First-principles data

Formula, Space group, Case, Theory, Lowest optical phonon frequency at Γ (imaginary shown as negative) [1/cm]
Au8Zn2Tl, C2/m, -, DFT-PBEsol, 24.51
C9H6FeO8, P-1, under 1 GPa, PET-MAD-S 1.6+D3(BJ) (machine-learned potential), 43.84
Ti3Cu5, Cmmm, -, MACE-MPA-0 (machine-learned potential), -69.34
TiNb4C4, I4/m, -, PET-MAD-S 1.6 (machine-learned potential), 184.7